Computed values

1. rhombohedral CuScOS in R-3m, No. 166, Se dopant on an O site (SeO), 1 in 8: LDA (remark: doubtful: it includes the strain energy of another functional's geometry) ΔE_sub 5.8 eV
2. tetragonal AgCaAsO4 in I-4, No. 82, K dopant on a Ca site (KCa), 1 in 4: HSE06 (remark: doubtful: it includes the strain energy of another functional's geometry) ΔE_sub 4.4 eV
3. Cu2CdSiSe4 in Pmn21, Bi substituting for Si, 1 in 4: r2SCAN+SOC (remark: doubtful: it includes the strain energy of another functional's geometry) ΔE_sub 1.8 eV
4. Hf2Ti6C5 in Cm, Mo substituting for Hf (4-fold site), 1 in 4: r2SCAN+SOC (remark: doubtful: it includes the strain energy of another functional's geometry) ΔE_sub 0.7 eV
5. tetragonal Al2ZrSc9 in P4/mmm, No. 123, Si dopant on an Al site (SiAl), 1 in 4: MACE-MPA-0 (machine-learned potential) ΔE_sub -0.4 eV
6. tetragonal AuYO in P4/nmm, No. 129, Ta dopant on an Y site (TaY), 1 in 8: WC (remark: doubtful: it includes the strain energy of another functional's geometry) ΔE_sub 2.9 eV
7. TlSe-type GaInTe2 in I4/mcm, No. 140, Nb dopant on a Ga site (NbGa), 1 in 8: r²SCAN ΔE_sub 1.1 eV
8. Ba2ZrTiO6 in Fm-3m, La substituting for Zr, 1 in 4: MACE-MPA-0 (machine-learned potential) ΔE_sub 2.7 eV
9. CoPt3Ni2Al6 in C2/m, Cd substituting for Al (next to 2 Co, 2 Ni and 4 Pt), 1 in 12: PBEsol (remark: not the ground state) ΔE_sub 1.5 eV
10. CsPbCO3F in P-6m2, Si substituting for C, 1 in 6: PBEsol (remark: doubtful: the cell's symmetry or starting geometry may have kept it from a lower structure) ΔE_sub -1.3 eV
11. tetragonal HgBeS2 in P-4m2, No. 115, Ga dopant on a Be site (GaBe), 1 in 8: MACE-MPA-0+D3(BJ) (machine-learned potential) ΔE_sub 0.8 eV
12. orthorhombic CoRuTaTi in Pmmm, No. 47, Mn dopant on a Ta site (MnTa), 1 in 8: r2SCAN+rVV10 ΔE_sub -0.2 eV
13. trigonal Al3GaAs4 in P3m1, No. 156, Pb dopant on an Al site (PbAl) (site 2 of 3), 1 in 12: LDA (remark: doubtful: it includes the strain energy of another functional's geometry) ΔE_sub 2.0 eV
14. orthorhombic NiPt5As in Pmmm, No. 47, Si dopant on an As site (SiAs), 1 in 4: HSE06 (remark: doubtful: it includes the strain energy of another functional's geometry) ΔE_sub -2.2 eV
15. B2 GaCo in Pm-3m, No. 221, Na dopant on a Ga site (NaGa), 1 in 16: PET-OMat-S (machine-learned potential) ΔE_sub 2.0 eV
16. tetragonal In2Ba4O in I4_1/amd, No. 141, Si dopant on an In site (SiIn), 1 in 8: PBEsol ΔE_sub 0.5 eV
17. BeZnS2 in Pna21, Sb substituting for Zn, 1 in 8: MACE-MPA-0 (machine-learned potential) ΔE_sub 3.0 eV
18. monoclinic PdZrSrTe3 in P2_1/m, No. 11, Sn dopant on a Pd site (SnPd), 1 in 4: vdW-DF-cx (remark: doubtful: it includes the strain energy of another functional's geometry) ΔE_sub 1.1 eV
19. TiRh2Sn in I4/mmm, W substituting for Ti, 1 in 8: HSE06 ΔE_sub 3.2 eV
20. tetragonal In5Ag in P4/mmm, No. 123, Cd dopant on an In site (CdIn) (site 3 of 3), 1 in 20: vdW-DF2 (remark: doubtful: it includes the strain energy of another functional's geometry) ΔE_sub 0.0 eV
21. L12 PtNi3 in Pm-3m, Au substituting for Pt, 1 in 8: r2SCAN+rVV10 (remark: doubtful: the cells may be in different spin or electronic states, so their differences needn't come from the stated change) ΔE_sub 0.7 eV
22. tetragonal NbSrNO2 in P4mm, No. 99, As dopant on a N site (AsN), 1 in 8: HSE06 (remark: doubtful: it includes the strain energy of another functional's geometry) ΔE_sub 2.2 eV
23. trigonal Al2GaP3 in P3m1, No. 156, B dopant on a Ga site (BGa) (site 2 of 2), 1 in 8: PET-OMat-S (machine-learned potential) ΔE_sub 1.4 eV
24. monoclinic WP4 in C2/c, No. 15, Te dopant on a P site (TeP) (next to 2 P and 2 W), 1 in 24: r²SCAN ΔE_sub 2.4 eV